Relaxed structures from a DFT study of the aqueous oxidation of the Si-Si bond of SiH2F-SiH3 (a cluster model of silicon) by ClO⁻; 3 further explicit waters, multistep oxidation

They can include metastable forms and fragments. Learned potentials proposed many of the starting structures.

The reactants' complex (1 Cl, 1 F, 11 H, 4 O and 2 Si atoms, charge -1, singlet), relaxed in B3LYP-D4 in a continuum of water:
19
pbc="F F F"
F -1.098 2.867 -0.952
Si 0.066 2.009 -0.11
Si -1.182 0.711 1.388
O 0.068 -1.89 -1.635
Cl -0.524 -3.489 -1.614
O -2.069 -0.343 -1.885
O 1.894 0.822 1.017
O 1.867 -1.727 0.222
H 0.839 3.119 0.488
H 0.761 1.31 -1.21
H -0.927 -0.739 1.203
H -2.643 0.952 1.233
H -0.812 1.067 2.786
H -2.707 -0.638 -1.221
H -1.267 -0.933 -1.756
H 1.918 -0.144 0.762
H 1.943 0.844 1.985
H 1.169 -1.806 -0.516
H 2.704 -1.992 -0.186

The products' complex (1 Cl, 1 F, 11 H, 4 O and 2 Si atoms, charge -1, singlet), relaxed in B3LYP-D4 in a continuum of water:
19
pbc="F F F"
F 1.031 -2.743 -1.621
Si 0.828 -1.837 -0.19
Si -0.08 0.105 -2.43
O 0.235 -0.472 -0.926
Cl 2.154 1.762 1.715
O -1.816 0.16 1.868
O 0.632 -0.882 1.575
O -0.779 2.515 0.931
H 2.261 -1.851 0.157
H -0.163 -2.763 0.39
H -1.103 -0.721 -3.118
H -0.597 1.486 -2.271
H 1.151 0.139 -3.259
H -1.552 1.036 1.487
H -2.434 -0.221 1.226
H -0.307 -0.572 1.731
H 1.184 -0.051 1.637
H 0.173 2.335 1.134
H -0.818 2.574 -0.037

An intermediate (1 Cl, 1 F, 11 H, 4 O and 2 Si atoms, charge -1, singlet), relaxed in B3LYP-D4 in a continuum of water:
19
pbc="F F F"
F 0.685 0.689 2.354
Si 0.281 1.434 0.785
Si -1.742 0.202 0.798
O -0.308 2.052 -0.885
Cl 0.666 3.269 -1.626
O 0.81 -2.269 -0.823
O 0.057 -0.174 -2.466
O 1.805 -1.814 1.771
H 1.562 0.959 0.199
H 0.312 2.805 1.36
H -2.517 0.186 -0.472
H -2.634 0.785 1.842
H -1.497 -1.213 1.188
H -0.002 -2.778 -0.68
H 0.529 -1.508 -1.388
H -0.129 0.65 -1.954
H -0.776 -0.382 -2.914
H 1.463 -1.939 0.858
H 1.436 -0.955 2.053

An intermediate (1 Cl, 1 F, 11 H, 4 O and 2 Si atoms, charge -1, singlet), relaxed in B3LYP-D4 in a continuum of water:
19
pbc="F F F"
F -2.485 2.834 -0.401
Si -1.287 1.635 -0.794
Si -1.325 0.777 1.398
O 2.386 0.409 -0.275
Cl 2.332 1.552 0.985
O 1.968 -2.038 0.646
O 0.113 0.306 -1.392
O -0.324 -2.314 -0.817
H -0.275 2.638 -1.198
H -2.132 0.993 -1.831
H -2.704 0.294 1.708
H -1.029 1.852 2.386
H -0.398 -0.354 1.662
H 1.746 -1.981 1.587
H 2.161 -1.091 0.363
H -0.133 -0.649 -1.276
H 1.042 0.395 -0.938
H -0.158 -2.931 -1.546
H 0.503 -2.329 -0.267

An intermediate (1 Cl, 1 F, 11 H, 4 O and 2 Si atoms, charge -1, singlet), relaxed in B3LYP-D4 in a continuum of water:
19
pbc="F F F"
F -1.981 -0.808 -0.117
Si -1.25 -0.809 -1.598
Si 0.912 -0.034 -1.976
O 1.086 0.399 -0.127
Cl 2.595 1.098 0.384
O -0.826 2.033 1.023
O -0.86 0.275 3.242
O 0.753 -1.555 1.8
H -1.303 -2.23 -2.036
H -2.17 -0.025 -2.466
H 0.432 -0.505 -3.407
H 2.099 -0.934 -1.934
H 1.194 1.37 -2.387
H -0.134 1.501 0.563
H -0.413 2.894 1.188
H -0.905 0.96 2.54
H -0.32 -0.433 2.826
H 0.865 -0.918 1.054
H 0.227 -2.279 1.429
